Computed values

Crystal	Space group	System	Theory	Remark	Result
MgPtAgGa	F-43m, cubic	-	PET-OMAD-S (machine-learned potential)	without LO-TO splitting	maximum zone-center phonon frequency (no LO-TO splitting) 269 cm-1
Ir6TeS3	R3, rhombohedral	-	r2SCAN meta-GGA	-	density of electronic states g(E) within roughly 0.4 eV on either side of the Fermi level 0.668 states/eV per atom
Mg2HfCu9	R-3m, rhombohedral	substitutional lithium impurity at the copper site (site 1 of 3), 1/36 substitution	r2SCAN meta-GGA	doubtful: it includes the strain energy of another functional's geometry	ΔE_sub 0.2 eV
La2FeGe4	Amm2	-	DFT (PBEsol)	-	density of electronic states g(E) within roughly 0.4 eV on either side of the Fermi level 0.680 states/eV per atom; spin polarisation of the electronic states near the Fermi level -19.60 %; maximum local spin moment 1.385 μB